Computed values

unsupported 2-cation-layer (111) slab cleaved from ferroelectric o-ZrO2 (Pca21), bulk polarization along c, pristine surfaces by HSE06 on r2SCAN+rVV10 geometries (remark: not checked against measurements; the k-mesh can miss a band edge) → ionization energy (IE) of the surface toward which the polarization points 7.60 eV, ionisation energy I of the surface with negative bound charge 7.98 eV, EA (positive polar face) 2.36 eV, χ (P⁻ surface) 2.74 eV, computed VBM–CBM gap (counting any surface states) 5.2 eV
amorphous SiO2 surface with an OH density of 4.1 nm⁻², reaction O-H* + Ru(cymene)(chd) → O-Ru(cymene)(chd·H)* (Ru(cymene)(chd) = (1,3-cyclohexadiene)(p-cymene)ruthenium) at a full inhibitor layer of acetic acid (bound by AcOH + OH* → C2H3O2* + H2O; 3.4 per nm²), less one molecule per cell,, at a gas pressure of 10 Pa, in a 1.45 nm² simulation cell by transition-state theory on r2SCAN+rVV10 (remark: not checked against measurements; an unconfirmed saddle; one patch of a glass that a learned potential made; the product can fall back, so it assumes a further step that takes 1 s; the slab has a lower form; with estimated vibrations) → log10(r_net / s⁻¹) per site at 150 °C, competing reactions neglected -14.3, log10(r_net / s⁻¹) per site at 250 °C, competing reactions neglected -14.7, log10(r_net / s⁻¹) per site at 350 °C, competing reactions neglected -14.9
InGaZnO4 quenched into the amorphous state at 270 K ps⁻¹, O atom (bonded to 1 In, 1 Ga and 1 Zn at 2.01 to 2.12 Å), no defects, quench #3 by r2SCAN with semicore states (remark: such values missed their lab check; a learned potential made the glass) → nuclear quadrupole coupling constant C_Q of ¹⁷O 3.09 MHz
reaction MoH2(EtCp)2(g) + 2 (CH3)2NNH2(g) → Mo(s) + 2 CH3NCH2(g) + 6 C2H4(g) + 2 HCN(g) by ωB97M-V with measured sublimation enthalpies (remark: this method missed its lab check) → ΔH_298K for the reaction 4.43 eV
amorphous Ga2O3, O atom (bonded to 3 Ga; 3.21 Å from the defect) at interstitial H (charge +1; as a hydroxyl; nearest metals Ga at 2.3 Å, Ga at 2.4 Å, Ga at 2.5 Å, Ga at 2.7 Å and Ga at 3.1 Å) by LAK on r2SCAN geometries (remark: such values missed their lab check; a learned potential made the glass) → nuclear quadrupole coupling constant C_Q of ¹⁷O 5.42 MHz
am-HfO2 with 6.7 F per nm² of surface, reaction Hf* + 4 F* + 3 SiBr4(g) → Hf vacancy + HfFBr3(g) + 3 SiFBr3(g) at a top Hf atom (originally bonded to 5 F and 1 O), periodic surface cell, 1.19 nm² in area by RPBE//r2SCAN+rVV10 (remark: r2SCAN+rVV10 missed its lab check on which materials etch; one patch of a glass that a learned potential made; the surface is metastable, as it has a lower form) → net reaction energy per atom removed 0.83 eV
V_O defect in the vicinity of the interface between HfO2/SiO2 and Si0.75Ge0.25(001) coherently strained to Si, 2.2 Å into the amorphous SiO2 from interface 1, the upper (001) face of Si0.75Ge0.25 against SiO2, at a site bonded to 2 Si by hybrid DFT (HSE06) (remark: one site in one model; one charge is only metastable; not converged with the cell's size; this method missed its lab check) → Et − Ev (+1/0), Si0.75Ge0.25 -1.13 eV, (+1/0) charge transition level below the CBM of Si0.75Ge0.25 2.04 eV, ε(+1/0) − E_VBM, a-SiO2 2.93 eV, separation between the amorphous SiO2 conduction-band edge and the +1/0 trap level, EC − Et 4.54 eV, ε(+1/0) − E_VBM, a-HfO2 2.33 eV, separation between the amorphous HfO2 conduction-band edge and the +1/0 trap level, EC − Et 3.23 eV
gas-phase reaction Ga(iPr)3 → GaH(iPr)2 + propene by r2SCAN-D4//PBE0-D3(BJ) (remark: not checked against measurements) → reaction enthalpy at 298 K 95.3 kJ mol⁻¹
C36 NbZn2, r2SCAN-relaxed structure by r2SCAN + Boltzmann transport with a constant mean free path (remark: this method missed its lab check; the mean Hall coefficient's sign depends on the scattering that is assumed; the bands' parts of the mean Hall coefficient nearly cancel, so unequal scattering could change even its sign) → initial slope dρ_H/dB of the ordinary Hall resistivity for B ∥ a at 295 K (negative if electron-like) 6.34 ×10⁻¹⁰ m³/C, low-field ordinary Hall coefficient RH at 295 K for B ∥ c -1.64 ×10⁻¹⁰ m³/C, ordinary ⟨RH⟩ (295 K, B → 0, orientation average) 3.68 ×10⁻¹⁰ m³/C
a-Si3N4 surface bearing 4.3 NH2 groups and 4.3 NH groups per nm², reaction N-H* + Ru(EtCp)(dmpd) → N-Ru(EtCp)* + Hdmpd (Ru(EtCp)(dmpd) = (2,4-dimethylpentadienyl)(ethylcyclopentadienyl)ruthenium) at a full inhibitor layer of acetic acid (bound by AcOH + NH2* → C2H3O2* + NH3; 4.3 per nm²), at a gas pressure of 10 Pa, in a 1.16 nm² simulation cell by transition-state theory on HSE06-D3(BJ)//r2SCAN+rVV10 (remark: not checked against measurements; from a constrained structure, not a true saddle; its edge-sharing tetrahedra may be unusually reactive; one patch of a glass that a learned potential made; the slab has a lower form; with estimated vibrations) → log10(r_net / s⁻¹) per site at 150 °C, competing reactions neglected -27.8, log10(r_net / s⁻¹) per site at 250 °C, competing reactions neglected -22.6, log10(r_net / s⁻¹) per site at 350 °C, competing reactions neglected -19.1
aqueous conversion of [Hf(C2H3O2)(OH)(H2O)4]²⁺ (pentagonal bipyramidal, singlet, ligand bound by 2 carboxyl O) to [Hf(C2H3O2)(OH)(H2O)5]²⁺ (dodecahedral, singlet, ligand bound by 2 carboxyl O), balanced by liquid water; ligand, in any protonation state: acetate by ωB97M-V/SMD//B3LYP-D4 with no outer waters (remark: not checked against measurements) → standard free energy change ΔG° at 25 °C 7.1 kJ mol⁻¹
amorphous Al2O3 surface with an OH density of 7.2 nm⁻², trichloro(propyl)silane adsorbed, 1.11 nm² of surface per supercell by transition-state theory on r2SCAN+rVV10 (remark: not checked against measurements; includes a surface proton's move; one patch of a glass that a learned potential made; the slab has a lower form) → Arrhenius activation energy of molecular desorption at 250 °C 0.79 eV, log10(ν_des / s⁻¹) for desorption of the intact molecule at 250 °C 18.6, log10 of the molecular desorption rate constant in s⁻¹ at 150 °C 9.2, log10 of the molecular desorption rate constant in s⁻¹ at 250 °C 11.0, log10 of the molecular desorption rate constant in s⁻¹ at 350 °C 12.2, log10 of the molecular desorption rate constant in s⁻¹ at 450 °C 13.0
CuAl in C2/m, (310) surface, outer planes as cut: Cu/Cu/Al/Al at depths of 0.0/0.3/0.6/0.7 Å, axes: 12.1 × 4.1 × 6.9 Å by RPBE//rev-vdW-DF2 (remark: not checked against measurements) → WF 4.3 eV
clean Si(001)-2×1, band of the antisymmetric C-H stretch of CH3 bonded to Si (2 modes per cell) at the reacting site after the step SiH3CH3(g) → SiH2CH3* + H* (at the two atoms of one dimer (bare Si and bare Si)), 2.4 nm² cell by DFT-PBEsol (remark: the product may have lower forms) → harmonic band position averaged over modes with intensities as weights 3041 cm-1
amorphous multicomponent oxide with In, Ga and Zn cations in a mole ratio of 1:1:2, Zn atom (bonded to 5 O; 2.64 Å from the defect) at interstitial H (charge +1; as a hydroxyl; nearest metals Zn at 2.4 Å, Zn at 2.6 Å, Zn at 2.9 Å, In at 2.9 Å and In at 3.4 Å) by DFT (r2SCAN) (remark: such values missed their lab check; a learned potential made the glass) → QCC C_Q for Zn-67 21.1 MHz, quadrupole asymmetry parameter η 0.26
surface reaction SiF(CH3)3_ads → Si(CH3)3_ads + F_ads on single-crystal Ru(0001) by harmonic transition-state theory on optB88-vdW//rev-vdW-DF2 (remark: the same calculation in rev-vdW-DF2 missed its lab check on barriers; a lower path, on which other bonds change too, may exist; only an estimate, as no saddle converged) → log10 of the rate constant of the forward reaction in s⁻¹ at 200 °C -0.7, log10 of the rate constant of the forward reaction in s⁻¹ at 300 °C 1.5, log10 of the rate constant of the forward reaction in s⁻¹ at 400 °C 3.1, lg(k_rev/s⁻¹) at 300 °C, site-normalised, unit coverages 6.6, log10 of the reaction probability per gas-surface collision at 300 °C -9.4
gaseous Ir(C2H4)2⁺, singlet, cation of: bis(ethylene)iridium by ωB97X-D3(BJ) (remark: a ground state's spin is unsure; the ion may have a lower form) → Hirshfeld charge on Ir 0.50 e, Hirshfeld charge on each ethylene ligand 0.25 e
gas-phase ion-pair formation e⁻ + ReO(NMe2) → Re(NMe2)⁺ + O⁻ + e⁻ by CCSD(T)//ωB97X-D3(BJ) (remark: not checked against measurements; some of this molecule's thresholds have a large triples correction; a ground state's spin is unsure) → thermochemical reaction threshold ΔE(0 K) 12.34 eV
C at the coincidence interface of Cu(111) with β-Si3N4(0001), one solute atom per 0.50 nm², matched at 9:1 surface cells, rotated by 0°, Si3N4 strained by -0.3% and -0.3% by DFT (r2SCAN) (remark: not checked against measurements; an idealized interface, with no sites tried inside the Si3N4; the conductor would break within itself first; the fracture surfaces are metastable; includes a transfer of charge that parted faces wouldn't have) → bulk-to-free-surface segregation energy of an interstitial solute, bulk Cu to Si3N4 fracture surface (negative ⇒ segregation favoured) -1.48 eV
clean W(110) surface, reaction [C8H20NSi]* + HfCl4 → Cl* + [C8H20NSi]HfCl3* at a full inhibitor layer of butyl(dimethylamino)dimethylsilane (bound by SiMe2(nBu)(NMe2) → SiC8H20N* + ½ H2; 2.0 per nm²), less one molecule per cell,, 1.48 nm² of surface per supercell by rev-vdW-DF2//r2SCAN+rVV10 (remark: not checked against measurements) → adsorbed-product state energy with respect to the isolated reactants 0.24 eV
O-covered TiN(111) (1 ML O in the sites the next N layer would occupy), 1/3 of the O carrying H, HfCl4 adsorbed, at a gas pressure of 10 Pa, in a 0.93 nm² simulation cell by transition-state theory on optB88-vdW//r2SCAN+rVV10 (remark: not checked against measurements; includes a surface proton's move) → common logarithm of the fraction of sites occupied by the intact molecule at equilibrium at 250 °C, disregarding reactions -1.5
solution-phase reaction HF + SiH2(OH)(SiH2PH2) → SiH2F(OH) + SiH3(PH2) (solvent: water), non-ionized species at 1 mol·L⁻¹ in pure water, solvent not modeled explicitly by ωB97M-V/C-PCM//B3LYP-D4 (remark: checked against only a few measurements) → ΔG_rxn at 25 °C -152.2 kJ mol⁻¹
an isolated pair of neutral Ar and Ag atoms, lowest electronic state found by scalar-relativistic r2SCAN → HOMO energy at 1.2 Å -3.64 eV, HOMO energy at 1.3 Å -3.67 eV, HOMO energy at 1.4 Å -3.69 eV, HOMO energy at 1.5 Å -3.72 eV, HOMO energy at 1.6 Å -3.74 eV, HOMO energy at 1.8 Å -3.81 eV
reaction Mo(CO)(g) + e⁻ → Mo(g) + CO⁺(g) + 2e⁻ by ωB97M-V//ωB97X-D3(BJ) (remark: not checked against measurements) → thermochemical reaction threshold ΔE(0 K) 14.49 eV